Computed values

PBEsol run on α-cristobalite SiO₂(101) with a single-silanol density of 4.9 nm⁻², band of the antisymmetric deformation of CH3 bonded to Ga (4 modes per cell) at the reacting site after the step O-H* + GaMe3 → O-GaMe2* + CH4, simulation cell of 1.6 nm² (remark: not checked against measurements; the product may have lower forms) finished: IR intensity per cell with the field normal to the surface = 4.7 km/mol
r2SCAN+rVV10 run on clean 2×1-reconstructed Si(001) surface, band of the twist of SiH2 bonded to C and Si (mixed with the rock of CH3 bonded to Si; one mode per cell) at the reacting site after the step SiH3CH3(g) → SiH2CH3* + H* (at the two atoms of one dimer (bare Si and bare Si)), simulation cell of 2.4 nm² (remark: not checked against measurements; this method's intensities are noisy on Si and Ge, and weak ones by twofold or more; the product may have lower forms) finished: IR intensity per cell with the field normal to the surface = 0.1 km/mol
rev-vdW-DF2 run on hydroxylated alpha-Al₂O₃ (0001) carrying 15.3 × 10¹⁴ bridging OH/cm², band of the O-H stretch of weakly hydrogen-bonded OH bonded to two Al (the higher in wavenumber of 2 such; 2 modes per cell) at the reacting site after the step O-H* + MoOCl4 → O-MoOCl3* + HCl, simulation cell of 1.4 nm² (remark: not checked against measurements; the product may have lower forms) finished: IR intensity per cell with the field normal to the surface = 130 km/mol
PBEsol run on bare Ru(0001), band of the C-H stretch of CH3 bonded to N (the 3rd highest in wavenumber of 5 such; one mode per cell) at the reacting site after the step Hf(NMe2)4 → Hf(NMe2)3* + NMe2*, 1.0 nm² cell (remark: not checked against measurements; the product may have lower forms) finished: IR intensity per cell with the field normal to the surface = 0.0 km/mol
PBEsol run on hydroxylated (1̄11) face of monoclinic-phase HfO₂ with singly coordinated OH at 2.3 nm⁻² and bridging OH at 2.3 nm⁻², band of the O-H stretch of weakly hydrogen-bonded OH bonded to Hf (the higher in wavenumber of 2 such; one mode per cell) at the reacting site after the step O-H* + HfI4 → O-HfI3* + HI, simulation cell of 1.3 nm² (remark: not checked against measurements; the product may have lower forms; rough, from few k-points) finished: IR intensity per cell summed over both in-plane directions = 140 km/mol
rev-vdW-DF2 run on AlN(101̄0) with all Al on-top sites singly occupied by NH₂ and all N on-top sites by H, band of the wag of NH2 bonded to Al (mixed with the torsion of NH2 bonded to Al; 5 modes per cell) at the reacting site before the step N-H* + HfCl4 → N-HfCl3* + HCl, simulation cell of 0.9 nm² (remark: not checked against measurements; less sure, as it couples to atoms that were held) finished: IR intensity per cell with the field normal to the surface = 0.4 km/mol
rev-vdW-DF2 run on β-Si3N4(0001) with 6.0 NH2 and 6.0 NH per nm², band of the antisymmetric N-H stretch of weakly hydrogen-bonded NH2 bonded to Si (2 modes per cell) at the reacting site before the step N-H* + SiH3(NiPr2) → N-SiH3* + HNiPr2, 1.5 nm² cell (remark: not checked against measurements) finished: IR intensity per cell with the field normal to the surface = 7.3 km/mol
r2SCAN+rVV10 run on otherwise hydrogen-terminated Ge(110) surface, band of the Ge-H stretch of GeH bonded to three Ge (2 modes per cell) at the reacting site after the step SiH4(g) → SiH3* + H* (at two bonded surface atoms (bare Ge and bare Ge)), simulation cell of 1.4 nm² (remark: not checked against measurements; this method's intensities are noisy on Si and Ge, and weak ones by twofold or more; the product may have lower forms) finished: IR intensity per cell with the field normal to the surface = 31 km/mol